Computed values

At the RPBE//rev-vdW-DF2 level, MoO(C6H6)* on Mo(110) (remark: the same calculation in rev-vdW-DF2 missed its lab check) shows an E_f (vs. Mo(s), CH4(g), H2O(g), H2(g)) of 6.02 eV.
At the r2SCAN level, an O atom (bonded to 1 In, 1 Ga and 2 Zn; 3.66 Å from the defect) at interstitial H (charge -1; as H on metal; nearest metals Zn at 1.8 Å, In at 1.9 Å, Zn at 2.5 Å, Ga at 2.8 Å and In at 3.1 Å) in low-density non-crystalline InGaZnO4 (mass density 5.53 g/cm³) (remark: not checked against measurements; a learned potential made the glass; usually not the lowest form at this charge; without the cell's charged background, about 0.2 eV higher per unit of positive charge; with the core hole its sign may differ) shows an O 1s binding energy shift in the initial-state approximation, relative to the O mean in the pristine film of -0.16 eV and a change in the atom's initial-state O 1s binding energy on introducing the defect of -0.10 eV.